The (100) surface of Ti8Ir2Ga in C2/m (11.3 Å film) was studied in HISS, where its theoretical bandgap energy equals 0.00 eV.

Within r2SCAN+rVV10, As-site Sb in ThCr2Si2-type Rh₂SrAs₂ (1-in-10 replacement) is found to have a N(E) within ~0.4 eV of E_F of 0.652 states/eV per atom.

Ni2As in Fm-3m was studied in GGA-PBEsol, where its N(E) within ~0.4 eV of E_F equals 0.804 states/eV per atom.

Within PET-OMAD-S (machine-learned potential), a (110) slab of Pd₄CuAl₃ intermetallic in P4/mmm (10.7 Å thick layer) is found to have a surface energy γ of 1.31 J m-2.